Task: estimate the r2SCAN result for Al3O3N (Pnma).
Answer: Fröhlich α (electrons) 1.38, electron polaron binding energy 146 meV, polaron effective mass m*_p (electron) 0.49 m_0, hole–LO-phonon Fröhlich coupling α_h 3.26, E_bind of the hole polaron 355 meV and average LO phonon energy 104 meV

Task: estimate the r2SCAN result for BaErCuS3 (Cmcm).
Answer: Fröhlich α (electrons) 1.60, electron polaron binding energy 49 meV, polaron effective mass m*_p (electron) 0.79 m_0, hole–LO-phonon Fröhlich coupling α_h 1.95, E_bind of the hole polaron 60 meV and hole effective mass including the polaron correction 1.2 m_0

Q: What does r2SCAN give for CaCuN (P4_2/mmc)?
A: The Fröhlich α (electrons) is 0.284, the electron polaron binding energy is 13 meV, the polaron effective mass m*_p (electron) is 0.22 m_0 and the average LO phonon energy is 47 meV.

Q: What does r2SCAN give for double perovskite Sr2SmSbO6?
A: The Fröhlich α (electrons) is 2.17, the electron polaron binding energy is 132 meV, the polaron effective mass m*_p (electron) is 0.70 m_0 and the average LO phonon energy is 59 meV.

Q: What does r2SCAN give for BaY2O4 (Cmcm)?
A: The Fröhlich α (electrons) is 2.32, the electron polaron binding energy is 153 meV, the polaron effective mass m*_p (electron) is 1.0 m_0 and the average LO phonon energy is 64 meV.

Task: estimate the r²SCAN+rVV10 and r²SCAN result for LiY(BH4)4 (P-42m).
Answer: Fröhlich α (electrons) 4.11, electron polaron binding energy 226 meV, polaron effective mass m*_p (electron) 7.9 m_0 and average LO phonon energy 52 meV

Q: What does r²SCAN+rVV10 and r²SCAN give for LaYSe3 (Pnma)?
A: The Fröhlich α (electrons) is 1.06, the electron polaron binding energy is 28 meV, the polaron effective mass m*_p (electron) is 0.51 m_0 and the average LO phonon energy is 26 meV.

Task: estimate the r2SCAN result for Na4BeAlSi4O12Cl (I-4).
Answer: Fröhlich α (electrons) 2.63, electron polaron binding energy 175 meV, polaron effective mass m*_p (electron) 0.87 m_0, hole–LO-phonon Fröhlich coupling α_h 11.9 and average LO phonon energy 64 meV